Simulation summary

Within a mean-field microkinetic model on rev-vdW-DF2 (worse than guessing on published processes), thermal ABC-type ALD of Ti5Si3 (A = TiF4, B = SiCl4, C = H2) on Si/Ti-terminated Ti5Si3(0001) (doses: 10 Pa for 2 s then 100 Pa for 10 s then 100 Pa for 10 s, with 5 s purges) (remark: this model missed its lab check; some by-products' volatility is assumed; no growth of Ti5Si3, with solid TiCl3 favoured; that may be false, as this functional puts deposition too far uphill) is found to have a net Si growth per cycle (100 °C) of 0.00 atoms/nm² and a net Ti growth per cycle (100 °C) of 0.00 atoms/nm².
Within a mean-field microkinetic model on rev-vdW-DF2 (worse than guessing on published processes), the Ti(C6H6)2/SiH4 thermal ALD process for TiSi2 on Si-terminated C49 TiSi2(021) (a < c < b setting) (doses: 10 Pa for 2 s then 100 Pa for 10 s, with 5 s purges) (remark: this model missed its lab check; growth from the precursor alone may be false; the model has no sink for the precursor's carbon, so any that stays limits growth; no growth of TiSi2, with solid SiC favoured; that may be false, as this functional puts deposition too far uphill; the lack of growth may be false, as a ligand can't leave in the model) is found to have a net Si growth per cycle (100 °C) of 0.00 atoms/nm², a net Ti growth per cycle (100 °C) of 0.00 atoms/nm², a net Si growth per cycle (200 °C) of 0.00 atoms/nm², a net Ti growth per cycle (200 °C) of 0.00 atoms/nm², a net Si growth per cycle (300 °C) of 0.00 atoms/nm² and a net Ti growth per cycle (300 °C) of 0.00 atoms/nm².
Within a mean-field microkinetic model on rev-vdW-DF2 (worse than guessing on published processes), thermal ALD of TiSi on Si-terminated TiSi(210) (axes b < c < a) from Ti(C6H6)2, then SiH2I2 (doses: 10 Pa for 2 s then 100 Pa for 10 s, with 5 s purges) (remark: this model missed its lab check; the model has no sink for the precursor's carbon, so any that stays limits growth; some by-products' volatility is assumed; no growth of TiSi, with solid SiC favoured; that may be false, as this functional puts deposition too far uphill) is found to have a net Si growth per cycle (100 °C) of 0.00 atoms/nm², a net Ti growth per cycle (100 °C) of 0.00 atoms/nm², a net Si growth per cycle (200 °C) of 0.00 atoms/nm², a net Ti growth per cycle (200 °C) of 0.00 atoms/nm², a net Si growth per cycle (300 °C) of 0.00 atoms/nm² and a net Ti growth per cycle (300 °C) of 0.00 atoms/nm².
Within a mean-field microkinetic model on rev-vdW-DF2 (worse than guessing on published processes), thermal ABC-type ALD of NiSi (A = NiCl2, B = SiCl4, C = H2) on Ni/Si-terminated NiSi(111) (doses: 10 Pa for 2 s then 100 Pa for 10 s then 100 Pa for 10 s, with 5 s purges) (remark: this model missed its lab check; growth may be false or begin too cold, as the functionals may put it too far downhill; growth from the precursor alone may be false; unlimited, CVD-like growth from an endless supply of gas, off the film's composition) is found to have a net Si growth per cycle (400 °C) of 0.052 atoms/nm².
plasma-free, thermal ALD of MnP-type RhSi on its own Si-terminated (011) face (indexed with b < a < c), dosing RhCl3 before Si2H6 (doses: 10 Pa for 2 s then 100 Pa for 10 s, with 5 s purges) was studied in a mean-field microkinetic model on optB88-vdW//rev-vdW-DF2 (worse than guessing on published processes) (remark: this model missed its lab check; growth from the precursor alone may be false; some by-products' volatility is assumed; saturation is unsure, as dense layers rebuild the surface; unlimited, CVD-like growth from an endless supply of gas; the amount may depend on the film's assumed reach; the deposit may be partly another silicide or the metal), where its net Si growth per cycle (200 °C) equals 17 atoms/nm².
Within a mean-field microkinetic model on r2SCAN+rVV10//rev-vdW-DF2 (worse than guessing on published processes), thermal ALD, film: NbSi2, starting surface: NbSi2(10-12), Si-terminated, pulse sequence: Nb(CH3O)5, SiH3Cl (doses: 10 Pa for 2 s then 100 Pa for 10 s, with 5 s purges) (remark: this model missed its lab check; growth from the precursor alone may be false; the model has no sink for the precursor's carbon, so any that stays limits growth; some by-products' volatility is assumed; saturation is unsure, as dense layers rebuild the surface; no growth of NbSi2, with solid SiO2 favoured; that may be false, as this functional puts deposition too far uphill) is found to have a net Si growth per cycle (400 °C) of 0.00 atoms/nm².